First-principles data

1. Y15Ag16BiSe32 (P1), (1-11) surface: DFT (r2SCAN) surface energy 0.54 J/m²
2. (151)-oriented BaPdAs<sub>2</sub> surface (Cmcm, orthorhombic): DFT (r2SCAN) surface energy 0.66 J/m²
3. (10-10)-oriented Y<sub>3</sub>SiN<sub>2</sub> surface (P6<sub>3</sub>/mmc, hexagonal): DFT (r2SCAN) surface energy 1.00 J/m²
4. BaLaCuTe3 (Pnma), (100) surface: DFT (r2SCAN) surface energy 0.44 J/m²
5. (100)-oriented Cu<sub>8</sub>In<sub>7</sub>CrSe<sub>8</sub>S<sub>8</sub> surface (C2, monoclinic): DFT (r2SCAN) surface energy 0.47 J/m²
6. NaAu4Cd2 (I4/mmm), (101) surface: DFT (r2SCAN) surface energy 0.73 J/m²
7. La3AuO (Pnma), (011) surface: DFT (r2SCAN) surface energy 0.91 J/m²
8. one-dimensional long-period superstructure PdCu3 (P4/mmm), (112) surface: DFT (r2SCAN) surface energy 1.80 J/m²
9. Sc3CuSi2 (Pnma), (102) surface: r²SCAN+rVV10 surface energy 1.71 J/m²
10. (10-1)-oriented Ni<sub>13</sub>Ga<sub>9</sub> surface (C2/m, monoclinic), spin-restricted: DFT (r2SCAN) surface energy 1.77 J/m²
11. Hg3Cd8MoTe12 (P1), (011) surface: r²SCAN+rVV10 (remark: perhaps lowered by a distortion) surface energy 0.43 J/m²
12. (021)-oriented Ca<sub>3</sub>Au<sub>2</sub>Bi<sub>2</sub> surface (Cmmm, orthorhombic): DFT (r2SCAN) surface energy 0.61 J/m²
13. (010)-oriented Ca<sub>35</sub>RuN<sub>12</sub>Te<sub>18</sub> surface (P1, triclinic): r²SCAN+rVV10 (remark: may be polar) surface energy 0.92 J/m²
14. (011)-oriented HoAu<sub>3</sub> surface (Pmmn, orthorhombic): DFT (r2SCAN) surface energy 1.01 J/m²
15. (111)-oriented cesium aluminate surface (Fd-3m, cubic): r²SCAN+rVV10 surface energy 1.14 J/m²
16. Y5CuTe4 (I4/m), (310) surface: r²SCAN+rVV10 surface energy 0.72 J/m²
17. (010)-oriented PbSi<sub>7</sub>N<sub>10</sub> surface (Pc, monoclinic): DFT (r2SCAN) surface energy 2.02 J/m²
18. (100)-oriented MgAl<sub>10</sub>O<sub>16</sub> surface (Cm, monoclinic): DFT (r2SCAN) surface energy 1.31 J/m²
19. (100)-oriented cubic double perovskite barium magnesium tungstate surface: DFT (r2SCAN) surface energy 1.30 J/m²
20. (10-10)-oriented Zr<sub>8</sub>Sn<sub>4</sub>CN<sub>3</sub> surface (P-3m1, trigonal): DFT (r2SCAN) surface energy 1.34 J/m²
21. (311)-oriented ZnMn<sub>2</sub>Se<sub>4</sub> surface (Fd-3m, cubic): DFT (r2SCAN) surface energy 0.47 J/m²
22. (10-14)-oriented MgInGaO<sub>4</sub> surface (R3m, rhombohedral): DFT (r2SCAN) surface energy 1.49 J/m²
23. (0001)-oriented TlGe<sub>3</sub>SbTe<sub>5</sub> surface (R3m, rhombohedral): r²SCAN+rVV10 surface energy 0.35 J/m²
24. (40-1)-oriented ZrNbO<sub>4</sub> surface (C2/m, monoclinic): DFT (r2SCAN) surface energy 1.04 J/m²